r2SCAN+U run on orthorhombic DyNiO3 finished: mean Bader charge (Dy) = 2.21 e, mean Bader charge (Ni) = 1.43 e, mean Bader charge (O) = -1.21 e
r2SCAN run on Ca5Pd2Au2 (Cmce) finished: mean Bader charge (Ca) = 1.34 e, mean Bader charge (Pd) = -1.70 e, mean Bader charge (Au) = -1.65 e
r2SCAN run on Ba2BiGaO6 (Fm-3m) finished: mean Bader charge (Ba) = 1.59 e, mean Bader charge (Bi) = 2.57 e, mean Bader charge (Ga) = 2.02 e, mean Bader charge (O) = -1.29 e
r2SCAN+rVV10 run on KNaSrBr4 (Imma) finished: mean Bader charge (K) = 0.85 e, mean Bader charge (Na) = 0.88 e, mean Bader charge (Sr) = 1.59 e, mean Bader charge (Br) = -0.83 e
r2SCAN+U run on NaPuW2O8 (I-4) finished: mean Bader charge (Na) = 0.91 e, mean Bader charge (Pu) = 2.29 e, mean Bader charge (W) = 3.05 e, mean Bader charge (O) = -1.16 e
r2SCAN run on LaCoRuB2 (I-4m2) finished: mean Bader charge (La) = 1.58 e, mean Bader charge (Co) = -0.09 e, mean Bader charge (Ru) = -0.50 e, mean Bader charge (B) = -0.50 e
r2SCAN run on Y5Cu (C2/m) finished: mean Bader charge (Y) = 0.51 e, mean Bader charge (Cu) = -2.10 e
r2SCAN+rVV10 run on Sc3C2 (R-3m) finished: mean Bader charge (Sc) = 1.50 e, mean Bader charge (C) = -2.24 e
r2SCAN run on RbPbMoO5 (C2/c) finished: mean Bader charge (Rb) = 0.89 e, mean Bader charge (Pb) = 1.78 e, mean Bader charge (Mo) = 2.68 e, mean Bader charge (O) = -1.07 e
r2SCAN+U run on Fe2P5O16 (P2/c) finished: mean Bader charge (Fe) = 2.11 e, mean Bader charge (P) = 3.89 e, mean Bader charge (O) = -1.48 e
r2SCAN+rVV10 run on RbKRu2S4 (C2) finished: mean Bader charge (Rb) = 0.81 e, mean Bader charge (K) = 0.84 e, mean Bader charge (Ru) = 0.54 e, mean Bader charge (S) = -0.68 e
r2SCAN run on Sr3Mg7Ag4 (C2/m) finished: mean Bader charge (Sr) = 1.30 e, mean Bader charge (Mg) = 0.94 e, mean Bader charge (Ag) = -2.63 e